[r2SCAN] zinc-blende SiGe in F-43m, Ge self-interstitial, ordered-alloy cell, spin magnetization 1 μB with defect charge +1 and 0 μB with defect charge 0, defect charge +1 taken in a metastable atomic arrangement (remark: one charge is never the lowest (negative U); the same atoms are lower as another defect; one charge would lose its carrier to a band; such energies were too low in their lab check): classical (Franck-Condon) emission energy for radiative electron capture at charge +1 = 0.38 eV, vertical photoionisation energy for hole release from charge state +1 = 0.40 eV
[HSE06] α-quartz silica, Sn–Mg defect pair (Sn_Si–Mg_Si), net magnetization 1 μB (q = -1), 0 μB (q = -2), metastable geometry for q = -2 (remark: such energies were too low in their lab check): classical (Franck-Condon) emission energy for radiative electron capture at charge -1 = 2.82 eV, vertical photoionization energy for electron emission from charge state -2 = 5.64 eV, vertical photoluminescence energy for hole capture at charge -2 = 2.18 eV, vertical photoionisation energy for hole release from charge state -1 = 5.00 eV
[DD-r2SCAN] 4H-silicon carbide in P63mc, vacancy–As defect pair (V_C–As_Si), on a hexagonal Si lattice site and a quasi-cubic C lattice site, total spin moment 0 μB in the +3 charge state and 1 μB in the +2 charge state (remark: the pair isn't bound at some charges; such values missed their lab check): classical (Franck-Condon) emission energy for radiative electron capture at charge +3 = 2.14 eV, vertical photoionization energy for electron emission from charge state +2 = 3.20 eV, vertical photoluminescence energy for hole capture at charge +2 = 0.31 eV, vertical photoionisation energy for hole release from charge state +3 = 1.37 eV
[DD-r2SCAN] GaN (gallium nitride), Ir-for-Ga substitution, total magnetization (μB): 2 for q = 0, 3 for q = -1 (remark: such values missed their lab check): classical (Franck-Condon) emission energy for radiative electron capture at charge 0 = 0.29 eV, vertical photoionization energy for electron emission from charge state -1 = 1.66 eV, vertical photoluminescence energy for hole capture at charge -1 = 2.03 eV, vertical photoionisation energy for hole release from charge state 0 = 3.40 eV
[HISS] Si (silicon), C–As defect pair (C_Si–As_Si), total magnetization (μB): 1 for q = 0, 0 for q = -1 (remark: the pair isn't bound at some charges; such values missed their lab check): classical (Franck-Condon) emission energy for radiative electron capture at charge 0 = 0.06 eV, vertical photoionization energy for electron emission from charge state -1 = 0.40 eV, vertical photoluminescence energy for hole capture at charge -1 = 1.02 eV, vertical photoionisation energy for hole release from charge state 0 = 1.36 eV
[r2SCAN] beta-gallium oxide in C2/m, Ga vacancy, Ga sublattice position coordinated by 4 O atoms, mean separation 1.84 Å, total spin magnetization 1 μB (charge state -2), 0 μB (charge state -3), metastable state of the -3 defect (remark: one charge is never the lowest (negative U); the host also self-traps holes; such energies were too low in their lab check): vertical photoluminescence energy for hole capture at charge -3 = 0.66 eV, vertical photoionisation energy for hole release from charge state -2 = 2.64 eV
[HISS] monoclinic hafnium oxide in P21/c, H–H defect pair (H_i–H_i), net magnetization 1 μB (q = -1), 0 μB (q = -2), metastable geometry for q = -2 (remark: one charge is never the lowest (negative U); the pair isn't bound at some charges; the host also self-traps holes; such values missed their lab check): vertical photoluminescence energy for hole capture at charge -2 = 1.63 eV
[DD-r2SCAN] HfZrO4 (HZO) in Pc, Pt-for-Hf substitution, net magnetization 0 μB (q = -2), 1 μB (q = -3), metastable geometry for q = -3 (remark: one charge is never the lowest (negative U); the host also self-traps holes; such values missed their lab check): vertical photoluminescence energy for hole capture at charge -3 = 3.56 eV
[DD-r2SCAN] Ge (germanium), Si–N defect pair (Si_Ge–N_Ge), total magnetization (μB): 1 for q = 0, 0 for q = -1 (remark: such values missed their lab check): classical (Franck-Condon) emission energy for radiative electron capture at charge 0 = 0.16 eV, vertical photoionisation energy for hole release from charge state 0 = 0.54 eV
[HSE06] InGaZnO4 in P2/m, vanadium (V, which isn't a vacancy) on Ga's site, with its cations ordered, net spin 0 μB at charge +2 and 1 μB at charge +1 (remark: such energies were too low in their lab check): classical (Franck-Condon) emission energy for radiative electron capture at charge +2 = 0.27 eV, vertical photoionization energy for electron emission from charge state +1 = 2.60 eV, vertical photoluminescence energy for hole capture at charge +1 = 0.42 eV, vertical photoionisation energy for hole release from charge state +2 = 2.75 eV
[HISS] alpha-alumina in R-3c, Br-for-O substitution, net magnetization 1 μB (q = +2), 0 μB (q = +1), metastable geometry for q = +2 (remark: one charge is never the lowest (negative U); such values missed their lab check): classical (Franck-Condon) emission energy for radiative electron capture at charge +2 = 6.25 eV, vertical photoionisation energy for hole release from charge state +2 = 3.19 eV
[HSE06] β-Si3N4 in P63/m, Cd on Si's site, net spin 1 μB at charge +1 and 2 μB at charge 0 (remark: the spin is unsure; a lower electronic state was found; such energies were too low in their lab check): classical (Franck-Condon) emission energy for radiative electron capture at charge +1 = 1.67 eV, vertical photoionisation energy for hole release from charge state +1 = 4.10 eV
[HISS] diamond (carbon), Mo at a substitutional site, total magnetization (μB): 2 for q = 0, 1 for q = -1 (remark: such values missed their lab check): classical (Franck-Condon) emission energy for radiative electron capture at charge 0 = 1.45 eV, vertical photoionization energy for electron emission from charge state -1 = 1.50 eV, vertical photoluminescence energy for hole capture at charge -1 = 4.52 eV, vertical photoionisation energy for hole release from charge state 0 = 4.57 eV
[HISS] rutile (titanium dioxide), Ag-for-Ti substitution, total magnetization (μB): 0 for q = +1, 1 for q = 0 (remark: the same atoms are lower as another defect; depends on the cell's size; such values missed their lab check): classical (Franck-Condon) emission energy for radiative electron capture at charge +1 = 2.17 eV, vertical photoionization energy for electron emission from charge state 0 = 4.13 eV
[r2SCAN] zinc-blende GaAs in F-43m, Si on Ga's site next to a vacancy of As, net spin 0 μB at charge +2 and 1 μB at charge +1, in a metastable form at charge +2 (remark: one charge is never the lowest (negative U); the pair isn't bound at some charges; such energies were too low in their lab check): classical (Franck-Condon) emission energy for radiative electron capture at charge +2 = 0.24 eV, vertical photoionisation energy for hole release from charge state +2 = 0.72 eV
[HISS] c-indium oxide, Be-for-In substitution, In site in a shell of 6 O, mean radius 2.19 Å, charge states 0 and -1 with net moments of 1 μB and 0 μB respectively (remark: the same atoms are lower as another defect; the host also self-traps holes; such values missed their lab check): vertical photoluminescence energy for hole capture at charge -1 = 0.44 eV, vertical photoionisation energy for hole release from charge state 0 = 2.96 eV